Simulation summary

oxygen vacancy with an added hydrogen atom near the interface of SiO2 deposited on the polar faces of GaN, a-SiO2/GaN(000-1) N-face, interface 2, 1.4 Å into the a-SiO2 by DFT (r2SCAN) (remark: one site in one model; a metastable level in HSE06; the passivant doesn't stay bonded at the defect; a nearby site is lower; a lower state of another sort isn't counted; includes a wider rearrangement of the stack; the same calculation in HSE06 missed its lab check) → transition level above valence band of GaN (+3/+2) 2.01 eV
complex of one nitrogen vacancy and 2 hydrogen atoms near the interface of Al2O3 on GaN(0001), 0.9 Å from the Al2O3/N-face GaN(000-1) interface (interface 2), on the GaN side by TASK (remark: one site in one model; one charge is only metastable; the passivant doesn't stay bonded at the defect; the defect moves or rebonds away from this site; includes a wider rearrangement of the stack; an unsure charge correction; the same calculation in HSE06 missed its lab check) → transition level above valence band of GaN (+4/+3) -2.00 eV